Simulation summary

The (10-14) face of Ge2Nb2Ru3 in R3m, No. 160 (a half layer of Ru termination above NbGe, from the bulk band edges) was studied in r²SCAN, where its electron affinity (EA) equals 3.92 eV.
Within r2SCAN+rVV10, the (001) face of AgAl4InSe8 in C2, No. 5 (AlSe termination above Se, from the bulk band edges) is found to have an electron affinity (EA) of 4.44 eV.
The (10-1) face of Al2Ca3P4 in C2/c, No. 15 (Al termination above CaP, from the bulk band edges) was studied in HSE, where its electron affinity (EA) equals 2.38 eV.
Within r2SCAN+rVV10, the (01-1) face of KC6O3NH2Cl2 in P-1, No. 2 (a half layer of Cl termination above H, from the bulk band edges) is found to have an electron affinity (EA) of 3.68 eV.
The (10-11) face of Ba4O6Zr in R-3c, No. 167 (O termination above Ba, from the bulk band edges) was studied in HSE, where its electron affinity (EA) equals -0.61 eV.
Within HSE, the (100) face of AgCNO in P21/m, No. 11 (O termination above C, from the bulk band edges) is found to have an electron affinity (EA) of 2.51 eV.
The (010) face of BLaN2 in P-1, No. 2 (N termination above B, from the bulk band edges) was studied in HSE, where its electron affinity (EA) equals 2.32 eV.
The (110) face of Al4BaS7 in Pmn21, No. 31 (Al termination above S, from the bulk band edges) was studied in HSE, where its electron affinity (EA) equals 3.15 eV.
Within HSE, the (011) face of Cu2O4S in Fddd, No. 70 (Cu termination above O, from the bulk band edges) is found to have an electron affinity (EA) of 3.04 eV.
Within r²SCAN, the (100) face of Cd2GeP4 in Pnma, No. 62 (Cd2GeP2 termination above 2 P, from the bulk band edges) is found to have an electron affinity (EA) of 4.24 eV.
The (311) face of O4Y2Zn in C2/m, No. 12 (ZnO (out of O4Y2Zn) termination above Y2O3 (out of O4Y2Zn) and O4Y2Zn, from the bulk band edges) was studied in HSE, where its electron affinity (EA) equals 2.01 eV.
Within r2SCAN+rVV10, the (11-1) face of Cu2Ga2SeTe3 in C2, No. 5 (CuTe termination above GaTe, from the bulk band edges) is found to have an electron affinity (EA) of 4.11 eV.
The (130) face of AlBa2BiS5 in Cmc21, No. 36 (S termination above 2 S and S, from the bulk band edges) was studied in HSE, where its electron affinity (EA) equals 3.32 eV.
Within HSE, the (100) surface of MnSc2Se4 in Fd-3m (ending in half a plane of Mn over Sc2Se4, from the bulk band edges) is found to have an electron affinity (EA) of 4.16 eV.
Within HSE, the (11-1) face of AsMg2P3Sn2 in C2, No. 5 (MgSnP2 termination above MgSnAsP, from the bulk band edges) is found to have an electron affinity (EA) of 3.72 eV.
Within HSE, the (010) surface of Na2Zn2O3 in P21/c (ending in Na over Zn, from the bulk band edges) is found to have an electron affinity (EA) of 1.97 eV.
Within HSE, the (01-12) face of Hf2Ru3Sb2 in R3m, No. 160 (a half layer of Ru termination above 2 Sb, from the bulk band edges) is found to have an electron affinity (EA) of 3.43 eV.
The (110) surface of Mg3CdSe4 in P-43m (ending in Mg2Se2 over MgCdSe2, from the bulk band edges) was studied in r2SCAN+rVV10, where its electron affinity (EA) equals 3.80 eV.
Within r²SCAN, the (110) face of Hg2S3Zn in Cmc21, No. 36 (HgZnS termination above S, from the bulk band edges) is found to have an electron affinity (EA) of 5.21 eV.
The (100) face of AuRbSe in Cmcm, No. 63 (AuRbSe termination above AuRbSe, from the bulk band edges) was studied in r2SCAN+rVV10, where its electron affinity (EA) equals 2.37 eV.
Within r²SCAN, the (111) face of half-Heusler RhSbTi (Sb termination above Rh, from the bulk band edges) is found to have an electron affinity (EA) of 3.96 eV.
Within HSE, the (0001) face of AgPSr in P63/mmc, No. 194 (a half layer of Sr termination above AgP, from the bulk band edges) (remark: The ionisation energy lies outside the usual range, so it may be wrong) is found to have an electron affinity (EA) of 0.41 eV.
Within HSE, the (101) face of BaGe2P2 in P42mc, No. 105 (Ba2Ge termination above BaP4, from the bulk band edges) is found to have an electron affinity (EA) of 2.54 eV.
The (101) face of HoO4P in I41/amd, No. 141 (Ho termination above 2 O, from the bulk band edges) was studied in r²SCAN (remark: 4f levels left out), where its electron affinity (EA) equals -1.29 eV.